Simulation summary

Calculations on an ultrathin sheet of AgBP$_2$S$_6$ (No. 5) (1 ML) with rVV10 yield a calculated bandgap of 1.23 eV.